trigonal AlGa2As2Sb (P3m1, no. 156) was studied in r2SCAN meta-GGA (remark: doubtful: the gap is so narrow that the bands may be inverted), where its conduction-band effective mass equals 0.06 m_0.

orthorhombic SiO2 (Ima2, no. 46) (+2.25% biaxial strain in the (100) plane, other dimensions held) was studied in r2SCAN meta-GGA, where its conduction-band effective mass equals 0.62 m_0. As measured, SiO2 (amorphous) has an electron mass of 0.5 m_e (film, tunnelling effective mass, thermally grown thin oxide, Fowler-Nordheim tunnelling).

GeHfO4 (P21) was studied in AM05, where its conduction-band effective mass equals 0.77 m_0.

Within rev-vdW-DF2, monoclinic SiWO5 (Pm, no. 6) (+1.5% biaxial strain in the (001) plane, other dimensions held) (remark: doubtful) is found to have a conduction-band effective mass of 2.43 m_0.

Within WC, rhombohedral Mn2Ba3O8 (R-3m, no. 166) is found to have a conduction-band effective mass of 1.63 m_0.

orthorhombic ordered W0.5Mo0.5O3 (Pmm2, no. 25) (+0.75% uniaxial strain along [001]) was studied in DFT (PBEsol) (remark: doubtful: the gap is so narrow that the bands may be inverted), where its conduction-band effective mass equals 0.22 m_0.

Within DFT-LDA, Sn2SiGeO8 (Cmmm) (at 8 GPa) is found to have a conduction-band effective mass of 0.25 m_0.

tetragonal WTiO5 (I4mm, no. 107) was studied in DFT-LDA (remark: doubtful), where its conduction-band effective mass equals 0.35 m_0.

rhombohedral InKS2 (R-3m, no. 166) (+1.5% biaxial strain in the (0001) plane, other dimensions held) was studied in DFT (PBEsol), where its conduction-band effective mass equals 0.20 m_0.

cubic MnTiSr2O6 (Fm-3m, no. 225) (+5.4% shear strain between [001] and [110]) was studied in DFT-LDA (remark: doubtful: the result may have an error that comes from the set-up or the analysis), where its conduction-band effective mass equals 0.48 m_0.

monoclinic RbGeBrI2 (Cm, no. 8) (+3.6% uniaxial strain along [001], other dimensions held) was studied in DFT (PBE), where its conduction-band effective mass equals 0.51 m_0.

monoclinic In8TeSeS6 (Cm, no. 8) (-1.5% biaxial strain in the (010) plane) was studied in r2SCAN meta-GGA, where its conduction-band effective mass equals 0.37 m_0.

monoclinic ordered Al0.5In0.5N (Cm, no. 8) (+1.5% biaxial strain in the (001) plane) was studied in vdW-DF2, where its conduction-band effective mass equals 0.18 m_0.

Within DFT (PBEsol), LaTaO4 (P-4m2) is found to have a conduction-band effective mass of 0.81 m_0.

monoclinic ordered Hf0.75Ti0.25S2 (P2/m, no. 10) (on the lattice of Hf3ZrS8) was studied in WC (remark: doubtful), where its conduction-band effective mass equals 0.75 m_0.

Within DFT (PBE), monoclinic ordered Ge0.5Si2.5N4 (Pm, no. 6) (+2.25% shear strain between [001] and [010]) is found to have a conduction-band effective mass of 0.46 m_0.

tetragonal KO4I (I4_1/a, no. 88) was studied in DFT (PBEsol), where its conduction-band effective mass equals 0.71 m_0.

Within DFT (PBE), a sheet of Mo2S3Se (+0.75% uniaxial strain along a shortest lattice vector) is found to have a conduction-band effective mass of 0.48 m_0.

BaSrZr2O6 (P4/mmm) (+1.2% biaxial strain in the (001) plane) was studied in DFT (PBEsol), where its conduction-band effective mass equals 0.49 m_0.

Within GLLB-SC, trigonal AlGa5P6 (P3m1, no. 156) (+0.5% uniaxial strain along [1-100]) (remark: doubtful) is found to have a conduction-band effective mass of 0.19 m_0.

Within r2SCAN meta-GGA, rhombohedral Sr6Li2SbAsO12 (R-3, no. 148) (+0.8% biaxial strain in the (11-20) plane) is found to have a conduction-band effective mass of 0.45 m_0.

KNbSe3 (R3m) was studied in mBJ, where its conduction-band effective mass equals 0.43 m_0.

rhombohedral GaIn2ScO6 (R3, no. 146) (+2% uniaxial strain along [1-100], other dimensions held) was studied in DFT-LDA, where its conduction-band effective mass equals 0.28 m_0.

Within GFN1-xTB (tight binding), 4H-SiC (-3.6% biaxial strain in the (0001) plane, other dimensions held) is found to have a conduction-band effective mass of 0.52 m_0. Experiment gives unstrained SiC (4H, P63mc) an electron mass of 0.4 m_e (per valley with 3 valleys, used for Richardson constant on (0001)).

orthorhombic V2O5 (Pbam, no. 55) (at 10 GPa) was studied in PW91 (remark: doubtful), where its conduction-band effective mass equals 0.84 m_0.

Within DFT (PBE), orthorhombic ordered In0.5Ga0.5S (I222, no. 23) (remark: doubtful: the gap is so narrow that the bands may be inverted) is found to have a conduction-band effective mass of 0.38 m_0.

Within GLLB-SC, tetragonal BaO2 (+1% uniaxial strain along [100]) is found to have a conduction-band effective mass of 0.56 m_0.

Within optB88-vdW, rhombohedral B6N5P (R32, no. 155) is found to have a conduction-band effective mass of 0.73 m_0.

Within DFT (PBEsol), tetragonal TiZnCdSe4 (I-4, no. 82) (-3% biaxial strain in the (001) plane) (remark: doubtful) is found to have a conduction-band effective mass of 0.84 m_0.

Within DFT-LDA, tetragonal TiHfSrBaO6 (P4/nmm, no. 129) (remark: doubtful) is found to have a conduction-band effective mass of 0.63 m_0.

triclinic SnSeS (P1, no. 1) (+1% biaxial strain in the (001) plane) was studied in PBE+D3(BJ), where its conduction-band effective mass equals 0.32 m_0.

Within PBE+D3(BJ), tetragonal SnPbO2 (P4mm, no. 99) (+2% uniaxial strain along [001]) is found to have a conduction-band effective mass of 0.28 m_0.